DFT (r2SCAN) run on Ga7AlAs8 (gallium aluminum arsenide) (space group F-43m), interstitial Cr atom, an ordered alloy finished: distance from the Cr atom to its nearest neighbour, As (charge +1) = 2.53 Å